RPBE on rescaled r2SCAN geometries run on Cu in Fm-3m, (100) cleavage through a layer of substitutional Li on Cu sites, Li areal density 3.92 nm⁻², i.e. 1 per 4 in-plane primitive cells, uncharged cell, interlayer spacing 1.79 Å at the cut (remark: the same calculation in r2SCAN missed its lab check) finished: change in the relaxed work of separation per Li atom (its segregation energy from the crystal to the new surface, negative if it embrittles) = -0.41 eV, relative change in the relaxed work of separation (from the pure crystal's) = -9.7 %